Simulation summary

Q: What does r²SCAN give for a Si•(O₂Si) dangling bond near the Si(110)/SiO2 boundary (1.4 Å into the amorphous SiO2 from interface 1, total charge 0, reaction: Si• + H2O → Si-OH + H) (remark: one path at one site in one model; the released atom ends up bonded, not free; an end point may not be fully relaxed; the path dips below its start; not checked against measurements)?
A: The energy change of the reaction (products minus reactants) is -0.62 eV.

Task: estimate the r2SCAN-D4//ωB97X-D3(BJ) result for the gas-phase ion-pair formation e⁻ + Rh(O2CH)2 → Rh(O2CH)⁺ + O2CH⁻ + e⁻ (remark: not checked against measurements).
Answer: thermochemical threshold at 0 K 8.98 eV

Task: estimate the PBEsol on r2SCAN geometries result for the model's only N atom bonded to five Ta and one Al in the electrode in a stack of metal-insulator-metal stack (amorphous Al2O3, TaN(001) electrodes, O excess of 4.8 atoms/nm²) (remark: atoms' shifts narrowly missed their lab check; one small model of the interface; the stack has a lower, rebuilt form).
Answer: initial-state N 1s CLS vs. the electrode-interior average -0.61 eV

Q: What does transition-state theory on optB88-vdW//r2SCAN+rVV10 give for bis(cyclopentadienyl)ruthenium adsorbed on a full inhibitor layer of 3-hexyne (bound by hexyne → C6H9* + ½ H2; 2.7 per nm²), less one molecule per cell, on bare Cu(111) (1.48 nm² cell) (remark: not checked against measurements; with estimated vibrations)?
A: The Arrhenius activation energy for molecular desorption (250 °C) is 0.88 eV, the log10 k_des (k_des in s⁻¹) for desorption of the intact molecule at 150 °C is 5.8, the log10 k_des (k_des in s⁻¹) for desorption of the intact molecule at 250 °C is 7.8 and the log10 k_des (k_des in s⁻¹) for desorption of the intact molecule at 350 °C is 9.2.

Q: What does PBE0-D3(BJ)//ωB97X-D3(BJ) give for the gas-phase reaction MoCl5 + Si(OH)(OSiH3)3 → Mo(OSi(OSiH3)3)Cl4 + HCl (second reactant: a molecular model of a lone silanol; surface modeled: silica) (remark: not checked against measurements)?
A: The enthalpy barrier at 298 K with respect to the free reactants on the doublet potential energy surface is -9.6 kJ/mol.

Task: estimate the scalar-relativistic Hartree-Fock result for a neutral Mg atom interacting with a neutral Cr atom in vacuum (for the lowest-energy unrestricted determinant found) (remark: unlike r2SCAN's).
Answer: net number of unpaired electrons at 0.9 Å 4, net number of unpaired electrons at 1.1 Å 6, net number of unpaired electrons at 1.2 Å 6, net number of unpaired electrons at 1.3 Å 6, net number of unpaired electrons at 1.4 Å 6 and net number of unpaired electrons at 1.5 Å 6

Q: What does r2SCAN+rVV10 give for the reaction Ru(tmm)(CO)3 → Ru(tmm)(CO)2* + CO* (Ru(tmm)(CO)3 = tricarbonyl(trimethylenemethane)ruthenium) at a full inhibitor layer of butanal (bound by butanal → C4H7O* + ½ H2; 5.9 per nm²), less one molecule per cell, on clean Mo(110) (in-plane cell area 1.54 nm²) (remark: not checked against measurements; from a constrained structure, not a true saddle; the inhibitors move aside, over an unknown barrier; the top may be a constrained point on the way into the layer)?
A: The transition-state level, with the zero of energy at the separated reactants is 1.78 eV and the transition-state destabilization by the inhibitor (positive if raised), inhibited minus uninhibited surface at their respective best sites is 7.13 eV.

Task: estimate the RPBE-D3//r2SCAN+rVV10 result for NbCl5 adsorbate on a hydroxylated monoclinic HfO2(-111) surface with terminal and bridging OH coverages of 2.3 and 2.3 per nm², respectively (adsorbed without dissociation, 0.76/nm²) (remark: not checked against measurements; a bond of the surface opens).
Answer: adsorption energy E_ads (negative = exothermic) -2.42 eV

Task: estimate the ωB97M-V//PBE0-D3(BJ) result for the gas-phase reaction Al(EtCp)Cl2 → AlHCl2 + cyclo[C(CHCH3)CHCHCHCH] (remark: this method missed its lab check on main-group barriers; a bond opens before this saddle, over an unknown barrier).
Answer: ΔH‡(298 K), single step 200.5 kJ/mol

Q: What does ωB97M-V//PBE0-D3(BJ) give for gaseous Pt(EtCp)2?
A: The multiplicity (2S + 1) of the ground state is 1.

Task: estimate the GGA-PBEsol result for an SnS-type monolayer of GeSe (in a form with no polar shift, on its own relaxed lattice) (remark: not checked against measurements).
Answer: total energy with respect to the polar structure 18.37 meV per 4-atom cell

Q: What does rev-vdW-DF2 give for CHCH(C)O on Rh(211)?
A: The d_min(C–Rh), adsorbate C to surface Rh is 1.96 angstrom, the d_min(O–Rh), adsorbate O to surface Rh is 1.95 angstrom, the longest intra-adsorbate C-C bond length is 1.57 angstrom, the C–H bond length in the adsorbate is 1.11 angstrom and the C–O bond length in the adsorbate is 1.41 angstrom.

Q: What does r²SCAN give for an H atom (neighbours In at 2.09 Å (which has 5 O), In at 2.18 Å (5 O), In at 2.18 Å (5 O); nearest O at 2.39 and 2.59 Å) at an O vacancy holding two H (charge 0; as two H on metals; the missing O was bonded to 3 In and 1 Ga; nearest metals In at 2.2 Å, In at 2.2 Å, In at 2.2 Å, Ga at 2.3 Å and In at 3.1 Å) in a-In–Ga–Zn–O with cation ratio In:Ga:Zn = 4:1:1 (remark: such values missed their lab check, which had only other elements; a learned potential made the glass)?
A: The C_Q(²H) is -0.016 MHz and the electric field gradient asymmetry parameter is 0.77.

Q: What does HSE06-D3(BJ)//r2SCAN+rVV10 give for the reaction MoF6 → MoF5* + F* (opening one of the surface's Si-N bonds) on β-Si3N4(0001) with 6.0 OH and 6.0 NH per nm² (1.50 nm² cell) (remark: r2SCAN+rVV10 missed its lab check on barriers; a lower path may exist; includes a surface proton's move; other bonds change too; the slab has a lower form)?
A: The activation barrier relative to the adsorbed state is 3.02 eV.

Q: What does r2SCAN on r2SCAN+rVV10 geometries give for a Si atom (bonded to C and 3 Cl) of intact adsorbed Si(nPr)Cl3 on bare Ru(0001) (coverage 0.99 per nm²) (remark: at best metastable, as a reacted form is lower)?
A: The atoms-in-molecules (AIM) charge on Si in the ground state is 2.80 e, the Bader atomic charge q(Si) in the core-hole final state, hole charge counted is 1.81 e and the change in adsorbate Bader electron population from the ground state to the core-hole state (overestimates electron transfer) is 0.74.

Q: What does RPBE + transition-state theory with a kT/h prefactor give for an O vacancy near the interface of SiO2 on the polar faces of 4H-SiC (5.2 Å into the amorphous SiO2 from interface 1, the Si face, (0001), of 4H-SiC against SiO2, total charge 0, reaction: Si-Si + HF → Si-F + H-Si) (remark: one path at one site in one model; not checked against measurements)?
A: The log₁₀ of the forward reaction rate (s⁻¹) including zero-point energy at 125 °C is -5.4, the log₁₀ of the forward reaction rate (s⁻¹) including zero-point energy at 400 °C is 2.3, the log10 k_−1 (k_−1 in s⁻¹, reverse step, ZPE-corrected) at 125 °C is -26.1 and the log10 k_−1 (k_−1 in s⁻¹, reverse step, ZPE-corrected) at 400 °C is -9.9.

Q: What does RPBE//rev-vdW-DF2 give for HCHO on the Sc/Si-terminated ScSi(010) surface (c < a < b setting) (remark: the same calculation in rev-vdW-DF2 missed its lab check on binding energies)?
A: The ΔG of adsorption at 200 °C and a pressure of 10 Pa, harmonic adsorbate model is -0.39 eV, the ΔG of adsorption at 300 °C and a pressure of 10 Pa, harmonic adsorbate model is -0.13 eV and the ΔG of adsorption at 400 °C and a pressure of 10 Pa, harmonic adsorbate model is 0.11 eV.

Task: estimate the rev-vdW-DF2 result for CH3CH2CH2C on the Al-terminated (110) surface of Al3Ti (remark: this method missed its lab check).
Answer: formation energy ΔEf with respect to gaseous CH4 and H2 3.01 eV

Q: What does ωB97X-D3(BJ) give for gaseous OsMe⁻ (triplet, anion of: methylosmium) (remark: a ground state's spin is unsure)?
A: The Os-C internuclear distance is 2.018 angstrom.

Task: estimate the DD-PBE0 on r2SCAN+rVV10 geometries result for rutile TiO2 with 2 Bi for Ti and 1 O vacancy in 12 formula units (lowest arrangement found, stress-free, space group Pm) (remark: not checked against measurements; the rutile cell is partly reconstructed; the rutile cell can't hold a distortion that may lower it; its symmetry isn't settled).
Answer: calculated energy gap 3.40 eV

Task: estimate the rev-vdW-DF2 result for CH3C(CH2)OH* on Ni/Si-terminated NiSi(111) (remark: this method missed its lab check on binding energies).
Answer: ΔG of adsorption at 200 °C and a pressure of 10 Pa, harmonic adsorbate model -0.33 eV, ΔG of adsorption at 300 °C and a pressure of 10 Pa, harmonic adsorbate model -0.04 eV and ΔG of adsorption at 400 °C and a pressure of 10 Pa, harmonic adsorbate model 0.25 eV

Q: What does scalar-relativistic CCSD(T) give for an isolated pair of neutral Co and Sr atoms (lowest electronic state found, head-on collision, by centre-of-mass energy) (remark: not checked against measurements)?
A: The turning-point distance for a collision energy of 10 eV is 1.467 angstrom, the turning-point distance for a collision energy of 30 eV is 1.250 angstrom, the turning-point distance for a collision energy of 100 eV is 1.006 angstrom, the turning-point distance for a collision energy of 300 eV is 0.800 angstrom, the turning-point distance for a collision energy of 1000 eV is 0.588 angstrom and the turning-point distance for a collision energy of 3000 eV is 0.4077 angstrom.

Task: estimate the transition-state theory on rev-vdW-DF2//r2SCAN+rVV10 result for the reaction Ru(tmm)(CO)3 → Ru(tmm)(CO)2* + CO (Ru(tmm)(CO)3 = tricarbonyl(trimethylenemethane)ruthenium) at a full inhibitor layer of butanal (bound by butanal + H* → C4H9O*; 3.0 per nm²), less one molecule per cell, on hydroxylated monoclinic ZrO2(-111), with 4.5 bridging OH per nm² (1.33 nm² cell, gas at 10 Pa) (remark: not checked against measurements; with estimated vibrations).
Answer: Arrhenius activation energy of the reaction from the adsorbed state at 250 °C 1.91 eV, log k (base 10, k in s⁻¹) for the surface reaction from the adsorbed state at 250 °C -5.3, log kb (base 10, backward reaction, s⁻¹) at 250 °C 11.3 and log10 of the probability of reaction per gas-surface collision at 250 °C -16.5

Task: estimate the r2SCAN + harmonic transition-state theory on rescaled RPBE geometries and vibrations result for oxygen hopping between interstitial positions in Co (Fm-3m) (ferromagnetic phase) (remark: the same calculation in RPBE missed its lab check on diffusivities; this functional tends to overestimate metals' moments).
Answer: log10 diffusivity (m²/s, T = 100 °C) -23.6, log10 diffusivity (m²/s, T = 400 °C) -15.9, log10 diffusivity (m²/s, T = 800 °C) -12.4, activation energy for diffusion from the Arrhenius slope at 400 °C 1.27 eV and log10 of the diffusion pre-exponential factor D0 (m²/s) at 400 °C -6.4